## amorphous InGaZnO4 of low density (5.24 g/cm³), O atom (neighbours Zn at 1.81 Å (which has 3 O), Ga at 1.84 Å (4 O), In at 2.07 Å (4 O); 2.31 Å from the defect) at an O vacancy (charge +2; the missing O was bonded to 2 In and 2 Zn; nearest metals In at 2.4 Å, Zn at 2.4 Å, Zn at 2.5 Å, In at 2.7 Å and Ga at 3.4 Å), 1 eV broadening, energy scale calibrated to ZnO's measured peak
LAK with a full core hole on r2SCAN geometries results
remark: not checked against measurements; a learned potential made the glass
peak cross-section of the O K-edge absorption (1st of 3 peaks): 0.97 Mb
peak cross-section of the O K-edge absorption (2nd of 3 peaks): 1.11 Mb
peak cross-section of the O K-edge absorption (3rd of 3 peaks): 0.45 Mb